HSE06+D3(BJ) gives a neutral S antisite on the Te site (site 2 of 2) in TeS [P2_12_12_1] (32-atom supercell) a calculated widest DOS gap near the Fermi level EF of 1.580 eV and a calculated electronic gap between occupied and empty levels of 1.580 eV.